{"formula": "Al", "sg": "Fm-3m", "case": "Mn-F pair (Mn on Al's site and F off-centre on a vacant Al site), 108-site supercell, 4.40 Å apart, on lattice sites 4.88 Å apart, sharing 1 host neighbour, F beside 3 Al", "xc": "r2SCAN", "change in the relaxation volume on pairing [Å³]": 1.0, "largest displacement of a host atom [Å]": 0.20, "Bader charge of Mn [e]": -0.34, "shortest Mn-Al distance [Å]": 2.69, "displacement of Mn off the lattice site [Å]": 0.06, "Bader charge of F [e]": -1.05}
{"formula": "Cu", "sg": "Fm-3m, No. 225", "case": "interstitial C-C pair, 108-site supercell, C–C distance 4.38 Å, no shared host neighbors, each C coordinated by 6 Cu", "xc": "r2SCAN", "change in the relaxation volume on pairing [Å³]": -0.2, "largest displacement of a host atom [Å]": 0.13, "Bader charge of C [e]": -0.93, "shortest C-Cu distance [Å]": 1.91}